First-principles data

F-covered Ru(0001) (1.0 F atoms per nm² on the terrace), etch step *RuO3 + *F → RuO3F(g) (the Ru is an adatom, and takes F from the terrace), cell area 1.01 nm²
functional: RPBE//r2SCAN+rVV10
remark: not checked against measurements; a structure isn't fully relaxed; other bonds change too; the open-shell product is less sure
E_des of the product from its lowest-energy adsorbed state found: 3.26 eV

clean Mo(110) surface, Cl atom (bonded to 3 Mo of the surface; one of 2 alike) of the adsorbed product of the step SiH2Cl* → SiH2* + Cl* (earlier: SiH2Cl2 dissociates at its bond to Cl), adsorbed at an areal density of 0.89/nm²
functional: PBEsol ΔSCF on r2SCAN+rVV10 geometries
remark: not checked against measurements; the product may have lower forms
Cl 2p3/2 XPS chemical shift referenced to Cl bonded to Si in the free SiH2Cl2 molecule after addition of the adsorbate-free surface's work function: -2.29 eV

transition state in the aqueous cleavage of the Sn-O bond of Sn(OH)3-OSn(OH)3 (a cluster model of SnO2) by water, 1 further explicit water, in pure water, hydrolysis; at this point: Sn-O breaks
functional: ωB97M-V/SMD//B3LYP-D4
Wiberg bond index (WBI) for the Sn-O bond to the departing group: 0.05
IAO partial charge of the central Sn: 2.02 e
charge of the departing O atom in the intrinsic atomic orbital basis: -0.90 e

4H-SiC (P63mc), Ti on Si's site next to a vacancy of Si, 4H polytype, charge -2, spin 1, on the hexagonal site of Si and the quasi-cubic site of Si, about Cs symmetry, nucleus: C with 3 Si at 1.84 Å, 3.33 Å from the atom with the most spin
functional: DD-PBE0 on HSE06 geometries
isotropic HFCC for ¹³C: 53.6 MHz
anisotropic ¹³C HFC A_aniso (A∥ = A_iso + 2A_aniso): 22.7 MHz
Voronoi atomic spin population ρ: 0.514 electrons